crystal  symmetry  case  functional  remark  result
tetragonal RuAl$_2$  I4/mmm  point defect Cd$_\text{Al}$, substitution level 1/32  rev-vdW-DF2  doubtful: it includes the strain energy of another functional's geometry  substitution energy 2.07 eV
tetragonal V$_2$MoSi  P4$_2$/mmc  -  r2SCAN+SOC  -  volume 13.4 Å³/atom
Mo  Pm-3n  (001) surface, 10.6 Å film  r2SCAN+SOC  -  density of states within about 0.2 eV of the Fermi level 0.813 states/eV per atom
tetragonal CaCo$_2$BP  I4mm  point defect Pd$_\text{Co}$, substitution level 1/10  HSE06  -  density of states within about 0.4 eV of the Fermi level 0.223 states/eV per atom